DFT results

trigonal SSeSn$_6$Te$_4$ (space group P3m1)
functional: vdW-DF-cx
remark: doubtful: it includes the strain energy of another functional's geometry
ΔE$_f$: -0.4 eV atom⁻¹

tetragonal ordered Mg$_{0.25}$Cd$_{0.25}$Zn$_{0.5}$ (space group I4/mmm)
functional: SCAN
remark: doubtful
Fermi velocity averaged over the Fermi surface: 12.03 10⁵ m/s

rhombohedral Pt$_3$Sc$_4$ (space group R$\bar{3}$m)
functional: r2SCAN
D(E) averaged from about 0.2 eV below to about 0.2 eV above E$_F$: 0.493 states/eV per atom

defect chalcopyrite cadmium indium telluride, pressurized to 1 GPa
functional: r2SCAN
a-axis lattice constant: 6.279 Å
c lattice constant: 12.45 Å
crystal density: 5.766 g/cm3
mean NN distance: 2.805 Å
d$_{min}$(In–first shell): 2.799 Å
longest In bond length in the first coordination shell: 2.810 Å
measured: CdIn2Te4 (defect chalcopyrite, I-4) at ambient pressure: a = 6.205, c = 12.41 Å (298 K); CdIn2Te4 (tetragonal, I-4) at ambient pressure: density = 5.88 g/cm³

Cu3Au-type Cu$_3$Pd
functional: LDA
remark: without LO-TO splitting
highest optical phonon frequency at Γ: 259 1/cm

rhombohedral MgScSe$_2$ (space group R$\bar{3}$m)
functional: PET-OMat-S (machine-learned potential)
single-crystal elastic constant C44: 46.68 GPa
ν$_{VRH}$: 0.263
longitudinal wave velocity of the polycrystalline aggregate: 5.151 km s⁻¹
polycrystalline shear wave velocity: 2.922 km s⁻¹
Debye characteristic temperature from elastic data: 351.7 K

orthorhombic CSiSn (space group Imm2)
functional: CHGNet 0.3.0 (machine-learned potential)
remark: without LO-TO splitting
highest optical phonon frequency at Γ: 709 1/cm

A15 IrMo$_3$
functional: MACE-MPA-0 (machine-learned potential)
V/N: 15 Å3/atom

tetragonal AsAu$_5$Y (space group P4/mmm)
functional: PBEsol
single-crystal elastic constant C33: 130.7 GPa
single-crystal elastic constant C44: 20.04 GPa
ν$_{VRH}$: 0.441
longitudinal wave velocity of the polycrystalline aggregate: 3.095 km s⁻¹
polycrystalline shear wave velocity: 1.002 km s⁻¹
Debye characteristic temperature from elastic data: 126.0 K

rhombohedral La$_2$Rh$_3$Zn (space group R$\bar{3}$m)
functional: r2SCAN
a-axis lattice constant: 5.735 Å
c lattice constant: 11.95 Å
crystal density: 9.540 g/cm3
mean NN distance: 2.691 Å

rhombohedral BaGa (space group R$\bar{3}$m), +3% uniaxial deformation along [11$\bar{2}$0]
functional: r2SCAN
V/N: 40 Å3/atom

rhombohedral ordered Ge$_{0.8}$Sn$_{0.2}$S$_{0.2}$Se$_{0.8}$ (space group R3m), +2.25% uniaxial deformation along [1$\bar{1}$00], cell otherwise fixed
functional: PBEsol
remark: without LO-TO splitting
highest optical phonon frequency at Γ: 227 1/cm

tetragonal Al$_2$CoCu (space group P4/mmm)
functional: HSE06
remark: doubtful
ω$_{max}$(Γ) of the simulation cell: 395.7 1/cm

YRh2NiB (space group P4/mmm)
functional: r2SCAN+rVV10
V/N: 14 Å3/atom

Al2CS (space group I-42d)
functional: PET-OMat-S (machine-learned potential)
min. optical phonon freq. at Γ (imag. as negative): 185.2 1/cm
average κ$_L$ at 300 K: 51.85 W/mK
basal-plane (⊥ c) lattice thermal conductivity at T = 300 K: 51.02 W/mK
κ$_L$,c(300 K): 53.52 W/mK
direction-averaged lattice contribution to the thermal conductivity at 300 K with every element isotopically pure: 52.69 W/mK

CsRbCdZrO4 (space group I-4)
functional: MACE-MPA-0 (machine-learned potential)
ΔE$_f$: -2.1 eV atom⁻¹